Simulation summary

According to ωB97M-V/SMD//B3LYP-D4, the first intermediate in the aqueous cleavage of the Si-N bond of Si(NH2)3-NHCH3 (a cluster model of SiCN) by F⁻ (3 further explicit waters, etchant at 1 mol/L, associative path; at this point: adduct) has a Si-N Wiberg bond order (bond to the leaving group) of 0.57, an intrinsic atomic orbital (IAO) charge on the Si center of 1.73 e, a charge of the departing N atom in the intrinsic atomic orbital basis of -0.82 e and a Wiberg bond index (WBI) for the new Si-F bond of 0.41. According to ωB97M-V/SMD//B3LYP-D4, the first transition state for cleavage of the Si-N bond in the silicon nitride cluster model SiF3-N(SiH3)2 by aqueous H2PO4⁻ (3 further explicit waters, etchant at 1 mol/L, associative path; at this point: Si-O forms) has a Si-N Wiberg bond order (bond to the leaving group) of 0.80, an intrinsic atomic orbital (IAO) charge on the Si center of 2.01 e, a charge of the departing N atom in the intrinsic atomic orbital basis of -1.35 e and a Wiberg index for the partially formed Si-O bond of 0.19. According to ωB97M-V/SMD//B3LYP-D4, transition state 2 for aqueous-phase rupture of the Si–N bond by H₂O with H3PO4 assistance in a Si(NH2)(OH)2-NHSiH3 cluster representing silicon nitride (3 further explicit waters, etchant at 1 mol/L, associative path; at this point: H transfer) has a Si-N Wiberg bond order (bond to the leaving group) of 0.71, an intrinsic atomic orbital (IAO) charge on the Si center of 1.81 e and a charge of the departing N atom in the intrinsic atomic orbital basis of -1.17 e. According to ωB97M-V/SMD//B3LYP-D4, the second intermediate minimum on the reaction profile for Si–N scission by HF2⁻ in the water-solvated silicon nitride model cluster Si(NH2)2F-NHSiH3 (3 further explicit waters, etchant at 1 mol/L, associative path; at this point: adduct) has a Si-N Wiberg bond order (bond to the leaving group) of 0.60, an intrinsic atomic orbital (IAO) charge on the Si center of 1.84 e and a charge of the departing N atom in the intrinsic atomic orbital basis of -1.17 e. At the ωB97M-V/SMD//B3LYP-D4 level, the sixth transition state in the aqueous cleavage of the Si-N bond of Si(NH2)2F-NHSiH3 (a cluster model of silicon nitride) by HF2⁻ with NH4⁺ (3 further explicit waters, etchant at 1 mol/L, its parts already together, associative path; at this point: Si-N breaks) shows a Si-N Wiberg bond order (bond to the leaving group) of 0.07, an intrinsic atomic orbital (IAO) charge on the Si center of 1.94 e and a charge of the departing N atom in the intrinsic atomic orbital basis of -1.02 e. According to ωB97M-V/SMD//B3LYP-D4, the intermediate of the Si(NH2)3-NHBH2 + F⁻ reaction (Si–N cleavage, aqueous, SiBN cluster model) (3 further explicit waters, etchant at 1 mol/L, associative path; at this point: adduct) has a Si-N Wiberg bond order (bond to the leaving group) of 0.55, an intrinsic atomic orbital (IAO) charge on the Si center of 1.74 e, a charge of the departing N atom in the intrinsic atomic orbital basis of -0.91 e and a Wiberg bond index (WBI) for the new Si-F bond of 0.39. At the ωB97M-V/SMD//B3LYP-D4 level, the second activated complex formed as HF breaks the Si–N bond of Si(NH2)F2–N(SiH3)2 (a cluster mimicking silicon nitride) in aqueous medium (3 further explicit waters, etchant at 1 mol/L, associative path; at this point: Si-O forms) shows a Si-N Wiberg bond order (bond to the leaving group) of 0.72, an intrinsic atomic orbital (IAO) charge on the Si center of 1.94 e, a charge of the departing N atom in the intrinsic atomic orbital basis of -1.34 e and a Wiberg index for the partially formed Si-O bond of 0.07. According to ωB97M-V/SMD//B3LYP-D4, the fourth transition state in the aqueous cleavage of the Si-N bond of Si(NH2)3-NHSi(CH3)3 (a cluster model of SiCN) by HF2⁻ (3 further explicit waters, etchant at 1 mol/L, associative path; at this point: Si-N breaks) has a Si-N Wiberg bond order (bond to the leaving group) of 0.08, an intrinsic atomic orbital (IAO) charge on the Si center of 1.84 e and a charge of the departing N atom in the intrinsic atomic orbital basis of -1.01 e. According to ωB97M-V/SMD//B3LYP-D4, the sixth transition state in the aqueous cleavage of the Si-N bond of Si(NHSiH3)2F-NHSiH3 (a cluster model of silicon nitride) by HF with H3O⁺ (3 further explicit waters, etchant at 1 mol/L, its parts already together, associative path; at this point: Si-N breaks) has a Si-N Wiberg bond order (bond to the leaving group) of 0.05, an intrinsic atomic orbital (IAO) charge on the Si center of 1.91 e and a charge of the departing N atom in the intrinsic atomic orbital basis of -1.02 e. According to ωB97M-V/SMD//B3LYP-D4, the first transition state in the aqueous cleavage of the Si-N bond of Si(OSi(OH)3)(OH)2-NHSiH3 (a cluster model of nitride with silica on it) by HF2⁻ (3 further explicit waters, etchant at 1 mol/L, associative path; at this point: Si-F forms) has a Si-N Wiberg bond order (bond to the leaving group) of 0.78, an intrinsic atomic orbital (IAO) charge on the Si center of 1.88 e, a charge of the departing N atom in the intrinsic atomic orbital basis of -1.19 e and a Wiberg index for the partially formed Si-F bond of 0.15. According to ωB97M-V/SMD//B3LYP-D4, the third intermediate in the aqueous cleavage of the Si-N bond of Si(NH2)2F-N(SiH3)2 (a cluster model of silicon nitride) by H3PO4 (3 further explicit waters, etchant at 1 mol/L, associative path; at this point: adduct) has a Si-N Wiberg bond order (bond to the leaving group) of 0.65, an intrinsic atomic orbital (IAO) charge on the Si center of 1.80 e and a charge of the departing N atom in the intrinsic atomic orbital basis of -1.33 e. At the ωB97M-V/SMD//B3LYP-D4 level, the first transition state in the aqueous cleavage of the Si-N bond of Si(NHSiH3)2F-NHSiH3 (a cluster model of silicon nitride) by HF2⁻ (3 further explicit waters, etchant at 1 mol/L, associative path; at this point: Si-F forms) shows a Si-N Wiberg bond order (bond to the leaving group) of 0.74, an intrinsic atomic orbital (IAO) charge on the Si center of 1.83 e, a charge of the departing N atom in the intrinsic atomic orbital basis of -1.18 e and a Wiberg index for the partially formed Si-F bond of 0.11. According to ωB97M-V/SMD//B3LYP-D4, the first intermediate of the wet-etch step in which aqueous H3PO4 breaks the Si-N bond of the silicon nitride cluster Si(NHSiH3)(NH2)2-NHSiH3 (3 further explicit waters, etchant at 1 mol/L, associative path; at this point: adduct) has a Si-N Wiberg bond order (bond to the leaving group) of 0.72, an intrinsic atomic orbital (IAO) charge on the Si center of 1.71 e, a charge of the departing N atom in the intrinsic atomic orbital basis of -1.16 e and a Wiberg bond index (WBI) for the new Si-O bond of 0.47. At the ωB97M-V/SMD//B3LYP-D4 level, the second transition state in the aqueous cleavage of the Si-N bond of Si(NH2)3-NH2 (a cluster model of silicon nitride) by HO2⁻ (keeping its O-O bond) (3 further explicit waters, etchant at 1 mol/L, associative path; at this point: H transfer) shows a Si-N Wiberg bond order (bond to the leaving group) of 0.70, an intrinsic atomic orbital (IAO) charge on the Si center of 1.69 e and a charge of the departing N atom in the intrinsic atomic orbital basis of -1.00 e. According to ωB97M-V/SMD//B3LYP-D4, the second transition state in the aqueous cleavage of the Si-N bond of Si(NH2)2(OH)-N(SiH3)2 (a cluster model of silicon nitride) by F⁻ (3 further explicit waters, etchant at 1 mol/L, associative path; at this point: Si-N breaks) has a Si-N Wiberg bond order (bond to the leaving group) of 0.14, an intrinsic atomic orbital (IAO) charge on the Si center of 1.86 e and a charge of the departing N atom in the intrinsic atomic orbital basis of -1.36 e. According to ωB97M-V/SMD//B3LYP-D4, the first transition state in the aqueous cleavage of the Si-N bond of SiF3-N(SiH3)2 (a cluster model of silicon nitride) by two HF (3 further explicit waters, etchant at 1 mol/L, its parts already together, associative path; at this point: Si-F forms and 2 H transfers) has a Si-N Wiberg bond order (bond to the leaving group) of 0.82, an intrinsic atomic orbital (IAO) charge on the Si center of 2.03 e, a charge of the departing N atom in the intrinsic atomic orbital basis of -1.35 e and a Wiberg index for the partially formed Si-F bond of 0.12.